| Compound | Symmetry | Case | Functional | Remark | Result |
|---|---|---|---|---|---|
| the gas-phase ligand exchange SnHCl + AlH3 → SnH2 + AlH2Cl | - | - | ωB97X-D3(BJ) | - | reaction entropy at 298 K and 1 bar 1.6 J/(mol K); zero-point contribution to the reaction enthalpy -0.8 kJ/mol |
| amorphous Si3N4 with 4.3 F and 4.3 NH per nm² | - | etch step (*N)SiF3 + CHF3(g) → *N(CHF2) + SiF4(g) (CHF3 breaking the last Si-N back bond; once the site has reacted with 2 HF), at the Si that starts bonded to F at 1.57, F at 1.58, F at 1.58 and N at 1.67 Å, whose 1.67 Å bond breaks, 1.16 nm² cell | r²SCAN+rVV10 | one patch of a glass that a learned potential made; one site of one small amorphous model; the surface is metastable, as it has a lower form | Si-F distance at the transition state (a bond that the reaction forms) 1.67 Å; N-C distance at the transition state (a bond that the reaction forms) 2.60 Å; F-C distance at the transition state (a bond that the reaction breaks) 2.79 Å; Si-N distance at the transition state (a bond that the reaction breaks) 1.80 Å |
| reaction CN* → C* + N* on Al/Co-terminated CoAl(110) precovered with 3.3 I per nm² | - | simulation cell of 0.91 nm² in the surface plane | harmonic transition-state theory on RPBE//rev-vdW-DF2 | - | log10 of the forward rate constant in s⁻¹ (200 °C) -15.2; log10 of the forward rate constant in s⁻¹ (300 °C) -10.4; log10 of the forward rate constant in s⁻¹ (400 °C) -7.0; log10 of the backward rate constant in s⁻¹ (300 °C, per site at unit coverages) -3.5 |
| amorphous multicomponent oxide with In, Ga and Zn cations in a mole ratio of 2:1:3 | - | O atom (bonded to 1 In, 1 Ga and 2 Zn; 3.12 Å from the defect) at an O vacancy holding one H (charge -1; as H on metal; the missing O was bonded to 2 In and 2 Zn; nearest metals In at 2.2 Å, In at 2.3 Å, Zn at 2.4 Å, Ga at 2.9 Å and Zn at 3.0 Å) | HSE06 on r²SCAN geometries | such values missed their lab check; a learned potential made the glass; it may ionize in a larger cell; metals trap two of the electrons, and in HSE06 such forms are almost never as stable as charge +1 | quadrupole coupling C_Q of ¹⁷O 3.22 MHz |
| otherwise H-passivated (110) surface of Ge | - | band of the Ge-H stretch of GeH bonded to three Ge (2 modes per cell) beside the reacting site before the step BH3(g) → BH2* + H* (at two bonded surface atoms (bare Ge and bare Ge)), lateral cell size 1.4 nm² | r²SCAN+rVV10 | - | harmonic wavenumber (intensity-weighted mean) 2034 cm-1; anharmonic wavenumber (Morse estimate) 1953 cm-1; harmonic wavenumber with D in place of H 1448 cm-1 |
| free-standing Hf0.5Zr0.5O2 slab (parent phase: polar orthorhombic Pca21, orientation: (100), cation layers: 4) | - | bare slab with optimized in-plane lattice, c as the polar axis, Hf planes alternating with Zr planes, areas and positive/negative faces defined as cut | r²SCAN+rVV10 | not checked against measurements; the film left that phase as it relaxed, and what it became depends on the search; the k-mesh can miss a band edge | electron affinity (polarization's positive face) 3.51 eV; electron affinity (polarization's negative face) 3.51 eV |
| cubic AsB | F-43m | substitutional Ni impurity at the B site (Ni_B), spin magnetic moments of 2 and 1 μB in charge states -1 and -2, respectively | HISS | such values missed their lab check | emission width at 0 K (electron capture at charge -1) 0.11 eV; emission width at 0 K (hole capture at charge -2) 0.13 eV |
| Ga/V co-substituted Pca2₁ HfO2 (Ga on 9.38% of cation sites, V on 9.38% of cation sites) | - | relaxed lattice parameters and positions (zero stress), one Hf26Ga3V3O64 SQS, no configurational averaging | DFT-PBEsol | not checked against measurements | mean optical permittivity 5.49 |
| Sr/W co-substituted Pca2₁ HfO2 (Sr on 6.25% of cation sites, W on 6.25% of cation sites) | - | fully relaxed, one Hf28Sr2W2O64 SQS, uniform switching through the tetragonal P4_2/nmc structure | r²SCAN+rVV10 | this method missed its lab check; real films switch at far lower fields | intrinsic coercive field from the path's steepest slope (forward) 8.1 MV/cm; intrinsic coercive field from the path's steepest slope (backward) 9.8 MV/cm |
| initially clean W(110) with 28.3 F atoms added per nm² | - | recoil ejection of F from the surface, outermost F atom with 1 F-W bond to the surface, recoil along the outward surface normal, 0.85 nm² cell, 0 K | PBEsol on r²SCAN geometries | the same calculation in r2SCAN missed its lab check on differences between elements' cohesive energies | frozen-atom removal energy (to take neutral F far away with every atom frozen) 6.89 eV |
| amorphous In2O3 | - | reaction In-O + H2 → In-H + H-O of one molecule with one In-O bond, at one 2.13 Å bond picked for a low transition state, with the attacked In bonded to 5 O, and the leaving O to 4 In at angles of 102°, 112° and 141° to the bond | rev-vdW-DF2 on r²SCAN+rVV10 geometries | the same calculation in r2SCAN+rVV10 missed its lab check on reaction energies; a learned potential made the glass; other bonds change too; the search is unsure in glasses with a metal; reducing the cations instead may be far more favourable; includes a lasting rearrangement of the glass | reaction energy (from the free gas and the empty glass, negative if favourable) 0.43 eV |
| Ir(acac)(CO)2 on the Ir(211) surface with a preadsorbed H coverage of 5.5 nm⁻² | - | 1.82 nm² cell, acac: acetylacetonate | r²SCAN+rVV10//rev-vdW-DF2 | the same calculation in rev-vdW-DF2 missed its lab check on clean surfaces; an adsorbed state may be short-lived | adsorption energy (negative if bound) -3.56 eV; change in adsorption energy from the clean surface (positive if weaker) 1.54 eV |
| precursor complex in the gas-phase ligand metathesis of WO2Cl2 with Al(C2H5)3 giving WO2(C2H5)Cl and Al(C2H5)2Cl | - | multiplicity: singlet | r²SCAN-D4//ωB97X-D3(BJ) | not checked against measurements | enthalpy at 298 K relative to the separated reactants -65.5 kJ/mol |
| aminated monoclinic HfO2(001), with 3.8 bridging NH2 and 3.8 bridging OH per nm², then modified (added HF: 5.7 per nm²) | - | recoil ejection of F from the surface, single recoil event of 8.616 eV, F knocked outward at 0° to the surface normal, starting 2.32 Å below the highest atom, 1 F-Hf bond to the substrate, 1.06 nm² supercell at 0 K | r²SCAN molecular dynamics | the fragment may still share charge with the slab where its flight was stopped | greatest force pulling the F back 2.48 eV/Å; rise of the F at the greatest force 0.54 Å; angle of its flight from the normal (as the F comes clear) 3 degrees; kinetic energy of its lateral motion (as the F comes clear) 0.01 eV; kinetic energy of the slab (as the F comes clear) 0.55 eV; largest displacement in the slab (as the F comes clear) 0.80 Å |
| bare tetragonal SrTiO3(001), SrO-ended | - | ordered monolayer of the alcohol C18H38O (R-OH → RO* + H*, R = octadecyl, H* on a surface anion) | optB88-vdW on rev-vdW-DF2 geometries | this kind of calculation missed its lab check | packing density with the lowest energy per molecule (out of 3.3 and 4.95) 3.30 molecules/nm² |
| dissociation of adsorbed Rh(PF3) into Rh* and PF3* on Rh(100) | - | - | optB88-vdW//rev-vdW-DF2 | this method puts whole depositions too far uphill; a ligand is bound by another atom than usual | reaction energy (each species adsorbed separately) -0.16 eV |